Relaxed structures from a DFT study of these cases:
- Nb in place of one Si atom in the top plane of the Si-terminated C49-TiSi2(021) surface; axes a < c < b
- Nb in place of one Si atom 0.3 Å below the Si-terminated C49-TiSi2(021) surface; axes a < c < b
- Nb in place of one Si atom 5.1 Å below the Si-terminated C49-TiSi2(021) surface; axes a < c < b
- Nb in place of one Si atom 5.4 Å below the Si-terminated C49-TiSi2(021) surface; axes a < c < b

They can include metastable forms, forms that only their symmetry keeps from distorting, and reference structures, such as a clean host or a free molecule. Many lattices were held, and may come from another functional. Learned potentials proposed many of the starting structures, and made any amorphous part.

A slab (1 Nb, 47 Si and 24 Ti atoms), relaxed in rev-vdW-DF2 with the first 24 atoms held:
72
Lattice="9.3262 0 0 -3.2944 8.7249 0 0 0 25.3" pbc="T T F"
Si 5.663 0.383 5.5
Si 7.674 3.291 5.5
Si 0.358 6.2 5.5
Si 3.088 2.163 5.871
Si 5.099 5.072 5.871
Si -2.217 7.98 5.871
Ti 8.273 0.728 6.526
Ti 0.958 3.636 6.526
Ti 2.968 6.545 6.526
Ti 5.544 2.615 6.798
Ti -1.771 5.523 6.798
Ti 0.239 8.431 6.798
Si 1.403 1.179 7.454
Si 3.414 4.087 7.454
Si 5.425 6.996 7.454
Si 6.144 0.051 7.824
Si 8.154 2.959 7.824
Si 0.839 5.868 7.824
Si 4.296 1.328 8.66
Si 6.307 4.237 8.66
Si -1.009 7.145 8.66
Si 9.037 0.2 9.031
Si 1.721 3.109 9.031
Si 3.732 6.017 9.031
Ti 6.916 1.668 9.702
Ti -0.401 4.574 9.702
Ti 1.611 7.483 9.699
Ti 2.173 0.647 10.003
Ti 4.183 3.552 9.999
Ti 6.197 6.466 9.999
Si 0.049 2.115 10.64
Si 2.055 5.023 10.638
Si 4.069 7.936 10.638
Si 4.782 0.995 10.984
Si 6.788 3.904 10.987
Si -0.526 6.809 10.984
Si 4.945 5.178 11.835
Si 2.949 2.257 11.866
Si -2.354 8.077 11.866
Si 7.676 1.157 12.243
Si 0.346 4.043 12.243
Si 2.367 6.96 12.238
Ti 5.55 2.602 12.84
Ti -1.757 5.522 12.839
Ti 0.249 8.425 12.823
Ti 2.823 4.494 13.144
Ti 4.834 7.405 13.146
Ti 0.807 1.591 13.158
Si 6.004 0.166 13.82
Si 0.683 5.958 13.82
Si 7.999 3.067 13.871
Si 5.491 4.802 14.12
Si 3.472 1.865 14.191
Si -1.803 7.727 14.189
Si 8.939 0.27 15.033
Si 1.622 3.176 15.031
Si 3.686 6.048 15.098
Si 0.988 7.914 15.409
Si 6.303 2.112 15.568
Si -1.03 4.991 15.57
Ti 4.163 3.576 15.899
Ti 6.17 6.477 15.9
Ti 2.132 0.676 16.04
Ti -0.509 2.501 16.336
Ti 1.505 5.456 16.263
Ti 3.469 8.297 16.263
Si 4.635 0.987 17.012
Si -0.566 6.95 17.014
Si 6.519 4.091 17.131
Si 2.001 3.136 17.366
Si 5.815 8.651 17.367
Nb 4.22 5.682 17.561

A slab (1 Nb, 47 Si and 24 Ti atoms), relaxed in rev-vdW-DF2 with the first 24 atoms held:
72
Lattice="9.3262 0 0 -3.2944 8.7249 0 0 0 25.3" pbc="T T F"
Si 5.663 0.383 5.5
Si 7.674 3.291 5.5
Si 0.358 6.2 5.5
Si 3.088 2.163 5.871
Si 5.099 5.072 5.871
Si -2.217 7.98 5.871
Ti 8.273 0.728 6.526
Ti 0.958 3.636 6.526
Ti 2.968 6.545 6.526
Ti 5.544 2.615 6.798
Ti -1.771 5.523 6.798
Ti 0.239 8.431 6.798
Si 1.403 1.179 7.454
Si 3.414 4.087 7.454
Si 5.425 6.996 7.454
Si 6.144 0.051 7.824
Si 8.154 2.959 7.824
Si 0.839 5.868 7.824
Si 4.296 1.328 8.66
Si 6.307 4.237 8.66
Si -1.009 7.145 8.66
Si 9.037 0.2 9.031
Si 1.721 3.109 9.031
Si 3.732 6.017 9.031
Ti 6.914 1.67 9.705
Ti -0.404 4.575 9.705
Ti 1.612 7.482 9.705
Ti 2.174 0.646 10.013
Ti 4.183 3.553 10.001
Ti 6.197 6.465 10.001
Si 0.048 2.116 10.638
Si 2.056 5.025 10.636
Si 4.067 7.935 10.636
Si 4.773 0.997 10.99
Si 6.78 3.909 10.988
Si -0.53 6.816 10.99
Si 4.936 5.184 11.832
Si 2.948 2.264 11.87
Si -2.36 8.075 11.87
Si 7.675 1.147 12.213
Si 0.355 4.048 12.212
Si 2.371 6.958 12.233
Ti 5.547 2.614 12.847
Ti -1.77 5.52 12.847
Ti 0.234 8.435 12.855
Ti 2.829 4.501 13.146
Ti 4.831 7.397 13.146
Ti 0.81 1.589 13.165
Si 6.001 0.16 13.818
Si 8.005 3.063 13.82
Si 0.687 5.963 13.818
Si 5.436 4.838 14.147
Si 3.465 1.893 14.209
Si -1.831 7.724 14.209
Si 8.92 0.262 15.011
Si 1.622 3.196 15.011
Si 3.671 6.059 15.182
Si 1.018 7.893 15.345
Si 6.313 2.111 15.433
Si -1.029 4.982 15.433
Ti 4.185 3.59 15.958
Ti 6.162 6.45 15.959
Ti 2.137 0.672 16.055
Ti 1.445 5.462 16.24
Ti 3.443 8.352 16.241
Ti -0.492 2.489 16.29
Si 6.691 3.971 17.012
Si 4.621 1.362 17.107
Si -0.926 6.828 17.107
Si 9.111 0.015 17.328
Si 1.92 3.104 17.328
Nb 1.198 7.768 17.845

A slab (1 Nb, 47 Si and 24 Ti atoms), relaxed in rev-vdW-DF2 with the first 24 atoms held:
72
Lattice="9.3262 0 0 -3.2944 8.7249 0 0 0 25.3" pbc="T T F"
Si 5.663 0.383 5.5
Si 7.674 3.291 5.5
Si 0.358 6.2 5.5
Si 3.088 2.163 5.871
Si 5.099 5.072 5.871
Si -2.217 7.98 5.871
Ti 8.273 0.728 6.526
Ti 0.958 3.636 6.526
Ti 2.968 6.545 6.526
Ti 5.544 2.615 6.798
Ti -1.771 5.523 6.798
Ti 0.239 8.431 6.798
Si 1.403 1.179 7.454
Si 3.414 4.087 7.454
Si 5.425 6.996 7.454
Si 6.144 0.051 7.824
Si 8.154 2.959 7.824
Si 0.839 5.868 7.824
Si 4.296 1.328 8.66
Si 6.307 4.237 8.66
Si -1.009 7.145 8.66
Si 9.037 0.2 9.031
Si 1.721 3.109 9.031
Si 3.732 6.017 9.031
Ti 6.913 1.67 9.702
Ti -0.399 4.576 9.703
Ti 1.607 7.482 9.704
Ti 2.174 0.647 10.007
Ti 4.184 3.549 10.005
Ti 6.198 6.466 10.002
Si 0.051 2.123 10.641
Si 2.059 5.015 10.635
Si 4.063 7.935 10.632
Si 4.775 0.989 10.987
Si 6.795 3.907 10.984
Si -0.523 6.81 10.99
Si 4.962 5.173 11.85
Si 2.96 2.246 11.886
Si -2.347 8.07 11.869
Si 7.667 1.149 12.221
Si 0.363 4.067 12.248
Si 2.346 6.946 12.225
Ti 5.55 2.625 12.827
Ti -1.755 5.511 12.852
Ti 0.235 8.423 12.857
Ti 0.814 1.586 13.146
Ti 2.822 4.493 13.141
Ti 4.826 7.408 13.119
Si 5.974 0.128 13.786
Si 8.012 3.069 13.839
Si 0.678 5.989 13.886
Si 3.509 1.858 14.246
Si 5.513 4.842 14.163
Si -1.824 7.673 14.202
Si 8.927 0.263 14.975
Si 1.619 3.164 15.049
Si 3.621 6.108 14.978
Si 6.259 2.052 15.347
Si -1.056 4.955 15.587
Si 0.991 8.05 15.629
Ti 4.138 3.678 15.89
Ti 2.064 0.638 15.968
Ti 6.136 6.49 16.008
Ti 3.486 8.348 16.216
Ti -0.534 2.478 16.294
Ti 1.487 5.404 16.307
Si -0.626 6.877 17.047
Si 6.495 3.773 17.124
Si 9.128 0.094 17.3
Nb 4.607 1.566 17.258
Si 3.859 5.964 17.3
Si 2.076 2.867 17.4

A slab (1 Nb, 47 Si and 24 Ti atoms), relaxed in rev-vdW-DF2 with the first 24 atoms held:
72
Lattice="9.3262 0 0 -3.2944 8.7249 0 0 0 25.3" pbc="T T F"
Si 5.663 0.383 5.5
Si 7.674 3.291 5.5
Si 0.358 6.2 5.5
Si 3.088 2.163 5.871
Si 5.099 5.072 5.871
Si -2.217 7.98 5.871
Ti 8.273 0.728 6.526
Ti 0.958 3.636 6.526
Ti 2.968 6.545 6.526
Ti 5.544 2.615 6.798
Ti -1.771 5.523 6.798
Ti 0.239 8.431 6.798
Si 1.403 1.179 7.454
Si 3.414 4.087 7.454
Si 5.425 6.996 7.454
Si 6.144 0.051 7.824
Si 8.154 2.959 7.824
Si 0.839 5.868 7.824
Si 4.296 1.328 8.66
Si 6.307 4.237 8.66
Si -1.009 7.145 8.66
Si 9.037 0.2 9.031
Si 1.721 3.109 9.031
Si 3.732 6.017 9.031
Ti 6.915 1.67 9.702
Ti -0.4 4.575 9.704
Ti 1.607 7.482 9.702
Ti 2.178 0.65 10.007
Ti 4.182 3.549 10.007
Ti 6.194 6.464 10.002
Si 0.056 2.121 10.64
Si 2.056 5.015 10.64
Si 4.062 7.937 10.631
Si 4.778 0.995 10.986
Si 6.791 3.904 10.985
Si -0.526 6.81 10.985
Si 2.971 2.245 11.901
Si 4.963 5.169 11.858
Si -2.355 8.073 11.858
Si 7.67 1.159 12.222
Si 0.355 4.053 12.248
Si 2.351 6.956 12.222
Ti 5.548 2.626 12.841
Ti -1.756 5.512 12.844
Ti 0.23 8.424 12.842
Ti 4.825 7.41 13.117
Ti 0.819 1.589 13.152
Ti 2.824 4.489 13.152
Si 5.983 0.161 13.782
Si 7.993 3.07 13.855
Si 0.678 5.98 13.856
Si 5.52 4.834 14.176
Si -1.845 7.67 14.177
Si 3.538 1.853 14.294
Si 8.913 0.266 14.973
Si 3.626 6.11 14.973
Si 1.623 3.176 15.052
Si 6.219 2.065 15.462
Si 0.991 7.995 15.468
Si -1.029 5.008 15.582
Ti 2.026 0.62 15.946
Ti 4.156 3.703 15.945
Ti 6.135 6.504 16.004
Ti 3.467 8.349 16.201
Ti -0.529 2.504 16.29
Ti 1.49 5.426 16.291
Si 6.607 3.882 17.063
Si -0.574 6.983 17.061
Nb 4.309 1.327 17.18
Si 9.096 0.103 17.3
Si 3.843 5.996 17.3
Si 2.051 2.88 17.419

A slab (1 Nb, 47 Si and 24 Ti atoms), relaxed in rev-vdW-DF2 with the first 24 atoms held:
72
Lattice="9.3262 0 0 -3.2944 8.7249 0 0 0 25.3" pbc="T T F"
Si 5.663 0.383 5.5
Si 7.674 3.291 5.5
Si 0.358 6.2 5.5
Si 3.088 2.163 5.871
Si 5.099 5.072 5.871
Si -2.217 7.98 5.871
Ti 8.273 0.728 6.526
Ti 0.958 3.636 6.526
Ti 2.968 6.545 6.526
Ti 5.544 2.615 6.798
Ti -1.771 5.523 6.798
Ti 0.239 8.431 6.798
Si 1.403 1.179 7.454
Si 3.414 4.087 7.454
Si 5.425 6.996 7.454
Si 6.144 0.051 7.824
Si 8.154 2.959 7.824
Si 0.839 5.868 7.824
Si 4.296 1.328 8.66
Si 6.307 4.237 8.66
Si -1.009 7.145 8.66
Si 9.037 0.2 9.031
Si 1.721 3.109 9.031
Si 3.732 6.017 9.031
Ti 6.927 1.658 9.663
Ti -0.419 4.615 9.684
Ti 1.566 7.487 9.684
Ti 2.178 0.663 9.997
Ti 4.182 3.557 9.986
Ti 6.18 6.453 9.997
Si 0.058 2.157 10.618
Si 2.034 5.041 10.619
Si 4.034 7.909 10.618
Si 4.875 0.99 11.046
Si 6.828 3.815 11.046
Si -0.605 6.866 10.984
Si 2.999 2.277 11.843
Si 4.961 5.115 11.843
Si -2.496 8.173 11.873
Si 0.291 4.124 12.208
Si 2.277 6.996 12.208
Nb 7.725 1.107 12.378
Ti -1.837 5.606 12.847
Ti 0.138 8.463 12.847
Ti 5.483 2.657 12.935
Ti 2.776 4.529 13.142
Ti 0.886 1.744 13.153
Ti 4.713 7.281 13.153
Si 0.614 6.023 13.832
Si 5.847 0.156 13.89
Si 7.951 3.2 13.89
Si 3.399 1.951 14.234
Si 5.407 4.856 14.235
Si -1.886 7.752 14.223
Si 8.809 0.358 14.878
Si 1.549 3.28 15.047
Si 3.511 6.117 15.047
Si -1.125 5.107 15.508
Si 0.856 7.974 15.508
Si 6.177 2.179 15.643
Ti 1.989 0.753 15.989
Ti 4.04 3.655 16.048
Ti 6.03 6.598 15.989
Ti -0.616 2.621 16.338
Ti 1.359 5.508 16.329
Ti 3.363 8.376 16.337
Si 4.51 1.087 17.086
Si 6.609 4.124 17.087
Si -0.759 6.972 17.076
Si 9.023 0.21 17.234
Si 1.755 3.1 17.359
Si 3.751 5.989 17.359

A slab (1 Nb, 47 Si and 24 Ti atoms), relaxed in rev-vdW-DF2 with the first 24 atoms held:
72
Lattice="9.3262 0 0 -3.2944 8.7249 0 0 0 25.3" pbc="T T F"
Si 5.663 0.383 5.5
Si 7.674 3.291 5.5
Si 0.358 6.2 5.5
Si 3.088 2.163 5.871
Si 5.099 5.072 5.871
Si -2.217 7.98 5.871
Ti 8.273 0.728 6.526
Ti 0.958 3.636 6.526
Ti 2.968 6.545 6.526
Ti 5.544 2.615 6.798
Ti -1.771 5.523 6.798
Ti 0.239 8.431 6.798
Si 1.403 1.179 7.454
Si 3.414 4.087 7.454
Si 5.425 6.996 7.454
Si 6.144 0.051 7.824
Si 8.154 2.959 7.824
Si 0.839 5.868 7.824
Si 4.296 1.328 8.66
Si 6.307 4.237 8.66
Si -1.009 7.145 8.66
Si 9.037 0.2 9.031
Si 1.721 3.109 9.031
Si 3.732 6.017 9.031
Ti 6.92 1.664 9.743
Ti -0.423 4.597 9.723
Ti 1.581 7.496 9.723
Ti 2.252 0.685 9.935
Ti 6.186 6.376 9.935
Ti 4.162 3.57 10.044
Si 0.066 2.182 10.683
Si 2.021 5.05 10.652
Si 4.013 7.892 10.683
Si 4.749 1.017 11.017
Si 6.758 3.922 11.017
Si -0.718 6.944 11.004
Nb -2.835 8.407 11.631
Si 2.908 2.263 11.92
Si 4.942 5.205 11.92
Si 7.614 1.184 12.337
Si 0.286 4.133 12.268
Si 2.266 6.997 12.268
Ti 5.496 2.648 12.898
Ti -1.865 5.588 12.878
Ti 0.145 8.496 12.878
Ti 2.755 4.543 13.171
Ti 0.761 1.738 13.315
Ti 4.675 7.399 13.315
Si 5.893 0.194 13.874
Si 7.932 3.144 13.874
Si 0.58 6.046 13.869
Si -2.04 7.858 14.103
Si 3.404 1.945 14.279
Si 5.415 4.853 14.278
Si 8.831 0.342 15.118
Si 1.576 3.284 15.102
Si 3.516 6.091 15.102
Si 6.204 2.159 15.533
Si -1.141 5.102 15.532
Si 0.856 7.99 15.532
Ti 2.006 0.742 16.063
Ti 4.065 3.637 16.095
Ti 6.046 6.587 16.063
Ti -0.614 2.602 16.341
Ti 3.38 8.38 16.341
Ti 1.361 5.507 16.369
Si 4.602 1.126 17.088
Si 6.604 4.022 17.088
Si -0.732 6.954 17.082
Si 9.048 0.192 17.432
Si 1.755 3.093 17.411
Si 3.758 5.991 17.411
